DFT results

Crystal	Method	Remark	Energy difference between substitutional As and the most stable state of As there [eV]	Energy of the As_Ir–v_Ir pair above the most favourable As configuration there [eV]
As diffusion along the Σ11 (113)[1-10] symmetric tilt grain boundary in fcc Ir	PBEsol	the same calculation in r2SCAN missed its lab check	0.00	0.98